With optB88-vdW//rev-vdW-DF2, we obtain for the dissociation of adsorbed SiH(CH3)2 into adsorbed Si(CH3)2 and H on Ru(0001) (remark: the same calculation in rev-vdW-DF2 missed its lab check) an energy barrier for the surface reaction from the adsorbed initial state of 0.06 eV.
With r²SCAN+rVV10//rev-vdW-DF2, we obtain for splitting of SiCl3CH3* into co-products CH3* and SiCl3* on the (111) face of iridium (remark: the same calculation in rev-vdW-DF2 missed its lab check; only an estimate, as no saddle converged) an energy barrier for the surface reaction from the adsorbed initial state of 0.58 eV and an energy of the activated complex relative to the reactant in the gas phase of -0.12 eV.
Calculations on CHNH2(ads) → NH2(ads) + CH(ads) on mixed-terminated (Al/Ni) NiAl(110) with r²SCAN+rVV10//rev-vdW-DF2 (remark: the same calculation in rev-vdW-DF2 missed its lab check) yield an energy barrier for the surface reaction from the adsorbed initial state of 0.92 eV.
Calculations on the reaction AlClF* → AlF* + Cl* on Al/Rh-terminated RhAl(110) with optB88-vdW//rev-vdW-DF2 (remark: the same calculation in rev-vdW-DF2 missed its lab check) yield an energy barrier for the surface reaction from the adsorbed initial state of 0.30 eV.
With optB88-vdW//rev-vdW-DF2, we obtain for the splitting of surface-bound AlBr into adsorbed aluminum and bromine atoms on Mo(111) (remark: the same calculation in rev-vdW-DF2 missed its lab check) an energy barrier for the surface reaction from the adsorbed initial state of 0.06 eV and an energy of the activated complex relative to the reactant in the gas phase of -3.46 eV.
Calculations on the reaction Al(CH3)ClI* → Al(CH3)Cl* + I* on Al-terminated Al3Ti(110) with r²SCAN+rVV10//rev-vdW-DF2 (remark: the same calculation in rev-vdW-DF2 missed its lab check; the top lies below the separated reactants or products) yield an energy barrier for the surface reaction from the adsorbed initial state of 0.02 eV and an energy of the activated complex relative to the reactant in the gas phase of -1.96 eV.
Calculations on the reaction HiPr-amd* → iPr-amd* + H* on Ni-terminated δ-Ni2Si(100) (axes b < a < c) (HiPr-amd: N,N'-diisopropylacetamidine, iPr-amd: N,N'-diisopropylacetamidinate) with optB88-vdW//rev-vdW-DF2 (remark: the same calculation in rev-vdW-DF2 missed its lab check) yield an energy barrier for the surface reaction from the adsorbed initial state of 1.21 eV and an energy of the activated complex relative to the reactant in the gas phase of -0.88 eV.
With optB88-vdW//rev-vdW-DF2, we obtain for AlH(CH3)2Cl* → Al(CH3)2Cl* + H* on the Al-terminated Al3Ta(110) surface (remark: the same calculation in rev-vdW-DF2 missed its lab check) an energy barrier for the surface reaction from the adsorbed initial state of 0.88 eV.
With optB88-vdW//rev-vdW-DF2, we obtain for the reaction AlH2(iPr-amd)* → AlH(iPr-amd)* + H* on Al/Co-terminated CoAl(110) (iPr-amd: N,N'-diisopropylacetamidinate) (remark: the same calculation in rev-vdW-DF2 missed its lab check) an energy barrier for the surface reaction from the adsorbed initial state of 0.06 eV and an energy of the activated complex relative to the reactant in the gas phase of -3.80 eV.
With r²SCAN+rVV10//rev-vdW-DF2, we obtain for Al(C2H5)I2(ads) → AlI2(ads) + C2H5(ads) on mixed-terminated (Al/Sc) Al3Sc(111) (remark: the same calculation in rev-vdW-DF2 missed its lab check) an energy barrier for the surface reaction from the adsorbed initial state of 1.12 eV and an energy of the activated complex relative to the reactant in the gas phase of -1.29 eV.
Calculations on the elementary step CH3CCH3* + * → CH3CCH2* + H* on tetragonal WSi2(112) with Si termination with r²SCAN+rVV10//rev-vdW-DF2 (remark: the same calculation in rev-vdW-DF2 missed its lab check) yield an energy barrier for the surface reaction from the adsorbed initial state of 0.89 eV.
With RPBE//rev-vdW-DF2, we obtain for the reaction MoO2Br* → MoO2* + Br* on Mo/N-terminated β-Mo2N(001) (remark: the barrier may be too low, as DFT didn't follow the whole path) an energy barrier for the surface reaction from the adsorbed initial state of 0.66 eV.
With rev-vdW-DF2, we obtain for CH3OH(a) → CH2OH(a) + H(a) on the Al-terminated (001) face of θ-CuAl2 (remark: this method missed its lab check) an energy barrier for the surface reaction from the adsorbed initial state of 1.59 eV and an energy of the activated complex relative to the reactant in the gas phase of 0.79 eV.
Calculations on SiH3CH3(ads) → CH3(ads) + SiH3(ads) on mixed-terminated (Si/Ti) Ti5Si3(0001) with optB88-vdW//rev-vdW-DF2 (remark: the same calculation in rev-vdW-DF2 missed its lab check; the program warned about an electronic state; it probably has a faster way to split) yield an energy barrier for the surface reaction from the adsorbed initial state of 1.12 eV and an energy of the activated complex relative to the reactant in the gas phase of -1.25 eV.
Calculations on F transfer from adsorbed SiF3 to the Ni/Si-terminated NiSi(010) surface (unit cell with b < a < c) to give SiF2* and F* with rev-vdW-DF2 (remark: this method missed its lab check) yield an energy barrier for the surface reaction from the adsorbed initial state of 0.36 eV.
Calculations on the elementary step SiBrCl2* + * → SiBrCl* + Cl* on tetragonal MoSi2(112) with Si termination with RPBE//rev-vdW-DF2 (remark: the saddle is mainly another motion than the bond's breaking) yield an energy barrier for the surface reaction from the adsorbed initial state of 0.54 eV.
With rev-vdW-DF2, we obtain for the reaction Rh(C2H4)2(Cp)* → Rh(C2H4)(Cp)* + C2H4* on Rh(111) (remark: this method missed its lab check; a lower path, on which other bonds change too, may exist) an energy barrier for the surface reaction from the adsorbed initial state of 1.56 eV and an energy of the activated complex relative to the reactant in the gas phase of 0.16 eV.
Calculations on Ti(HCl)(NH)Cl2(ads) → Ti(NH)Cl2(ads) + HCl(ads) on mixed-terminated (N/Ti) TiN(100) with optB88-vdW//rev-vdW-DF2 (remark: the same calculation in rev-vdW-DF2 missed its lab check; freeing the products takes more than this barrier; a reactant or product has no intact minimum) yield an energy barrier for the surface reaction from the adsorbed initial state of 0.10 eV.
With rev-vdW-DF2, we obtain for the reaction W((CH3)3CN)2(N(CH3)2)* → W((CH3)3CN)2* + N(CH3)2* on W(110) (remark: this method missed its lab check) an energy barrier for the surface reaction from the adsorbed initial state of 0.96 eV.
With RPBE//rev-vdW-DF2, we obtain for the reaction Co(tmeda)Cl2* → Co(CH3N(CH2)CH2CH2N(CH3)CH3)Cl2* + H* on Co/Si-terminated CoSi(100) (tmeda: tetramethylethylenediamine) (remark: the barrier may be far too high, as the path may not begin at the reactant's lowest pose) an energy barrier for the surface reaction from the adsorbed initial state of 1.11 eV and an energy of the activated complex relative to the reactant in the gas phase of -0.03 eV.
Calculations on the reaction SiH* → H* + Si* on Ru/Si-terminated CsCl-type RuSi(110) with r²SCAN+rVV10//rev-vdW-DF2 (remark: the same calculation in rev-vdW-DF2 missed its lab check) yield an energy barrier for the surface reaction from the adsorbed initial state of 0.58 eV.
With rev-vdW-DF2, we obtain for the elementary step SiHCH2CHCH2* → CH2CHCH2* + SiH* on Si-terminated IrSi(011) (b < a < c setting) (remark: this method missed its lab check) an energy barrier for the surface reaction from the adsorbed initial state of 0.66 eV.
With rev-vdW-DF2, we obtain for the dissociation of adsorbed CH3N(CH)CH3 into adsorbed CH3N(C)CH3 and H on Co(0001) (remark: this method missed its lab check) an energy barrier for the surface reaction from the adsorbed initial state of 0.09 eV.
Calculations on the dissociation of adsorbed OCHNCHO into adsorbed OCHNCO and H on Cu(111) with optB88-vdW//rev-vdW-DF2 (remark: the same calculation in rev-vdW-DF2 missed its lab check) yield an energy barrier for the surface reaction from the adsorbed initial state of 1.55 eV.